Simulation summary

According to DFT-r2SCAN, Zn3Hg2Se3Te2 (No. 160) has a unit cell dimension a of 4.264 angstrom, a c-axis length of 52.77 angstrom, a calculated density of 6.531 g/cm³ and an average nearest-neighbor distance ⟨dNN⟩ of 2.574 angstrom.

According to DFT-r2SCAN, Hf2LiCl6 (No. 162) has a unit cell dimension a of 5.994 angstrom, a c-axis length of 6.246 angstrom, a calculated density of 4.926 g/cm³, an average nearest-neighbor distance ⟨dNN⟩ of 2.523 angstrom, a shortest Li nearest-neighbour distance of 2.518 angstrom and a d_max from Li to its first coordination shell of 2.518 angstrom.

At the DFT-r2SCAN level, Ti3Zr2Ge4 (No. 14) shows a unit cell dimension a of 6.949 angstrom, a b-axis lattice constant of 6.934 angstrom, a c-axis length of 6.778 angstrom, a calculated density of 6.665 g/cm³, an average nearest-neighbor distance ⟨dNN⟩ of 2.599 angstrom and a β (conventional cell) of 109.8 degrees.

According to r2SCAN+D3(BJ), sulfur trioxide (SO3) (No. 114) has a unit cell dimension a of 9.210 angstrom, a c-axis length of 4.888 angstrom, a calculated density of 2.565 g/cm³, an average nearest-neighbor distance ⟨dNN⟩ of 1.455 angstrom, a shortest O nearest-neighbour distance of 1.398 angstrom and a d_max from O to its first coordination shell of 1.643 angstrom. In experiments on SO3 (γ, Pna21), the density is 2.29 g/cm³.

At the r2SCAN+D3(BJ) level, titanium disulfide (TiS2) (No. 166) (at 1 GPa) shows a unit cell dimension a of 3.389 angstrom, a c-axis length of 18.31 angstrom, a calculated density of 3.064 g/cm³, an average nearest-neighbor distance ⟨dNN⟩ of 2.409 angstrom, a shortest Ti nearest-neighbour distance of 2.409 angstrom and a d_max from Ti to its first coordination shell of 2.409 angstrom. Measurements on TiS2 (hexagonal, P-3m1) at ambient pressure find a density of 3.22 g/cm³.

At the DFT-r2SCAN level, Sn2NiCu4Ag (No. 25) (-1% [010] uniaxial strain) shows a unit cell dimension a of 4.353 angstrom, a b-axis lattice constant of 5.549 angstrom, a c-axis length of 4.824 angstrom, a calculated density of 9.380 g/cm³, an average nearest-neighbor distance ⟨dNN⟩ of 2.603 angstrom and a shortest Ag nearest-neighbour distance of 2.682 angstrom.

According to DFT-r2SCAN, MoTi2Ge2Si4 (No. 21) has a unit cell dimension a of 4.757 angstrom, a b-axis lattice constant of 8.272 angstrom, a c-axis length of 6.548 angstrom, a calculated density of 5.791 g/cm³ and an average nearest-neighbor distance ⟨dNN⟩ of 2.547 angstrom.

At the DFT-r2SCAN level, CoLa2MgC (No. 123) shows a unit cell dimension a of 5.481 angstrom, a c-axis length of 3.651 angstrom, a calculated density of 5.648 g/cm³, an average nearest-neighbor distance ⟨dNN⟩ of 2.485 angstrom, a shortest Mg nearest-neighbour distance of 3.293 angstrom and a d_max from Mg to its first coordination shell of 4.284 angstrom.